{"compound": "a free-standing (100) film of 6 cation layers cut from non-polar orthorhombic (Pbcn) HfO2", "system": "indexed on a 4.9 × 5.7 × 5.2 Å cell, at +3% biaxial strain, bare", "method": "r2SCAN+rVV10", "remark": "not checked against measurements; the k-mesh can miss a band edge", "average bulk-based EA of the two surfaces [eV]": 3.16}
{"compound": "unsupported (100) nanosheet comprising 8 cationic layers of t-Hf0.5Zr0.5O2 (P42/nmc)", "system": "3.6 x 3.6 x 5.2 Å reference cell for hkl, interleaved Hf and Zr planes, top and bottom surfaces each with 3 H2O adsorbed per 37 Å² cell", "method": "one-shot HSE06 on r2SCAN+rVV10 orbitals and geometries", "remark": "not checked against measurements; it may have no barrier to the lower form; some molecules are loosely bound and turn easily; sensitive to the arrangement of H; only metastable; the k-mesh can miss a band edge", "average bulk-based EA of the two surfaces [eV]": 1.33}
{"compound": "a free-standing (001) film of 2 cation layers cut from monoclinic (P21/c) ZrO2", "system": "with 2 × (O replaced by 2 F) on each face per 27 Å² cell", "method": "one-shot HSE06 on r2SCAN+rVV10 orbitals and geometries", "remark": "not checked against measurements; the k-mesh can miss a band edge", "average bulk-based EA of the two surfaces [eV]": 5.13}